## Au5Mo (space group Cmmm)
SCAN+rVV10 results
remark: not the ground state; doubtful: it includes the strain energy of another functional's geometry
formation energy from the elements: 0.2 eV per atom

## Ga2Au2YSr (space group P-3m1)
PET-OMat-S (machine-learned potential) results
formation energy from the elements: -0.8 eV per atom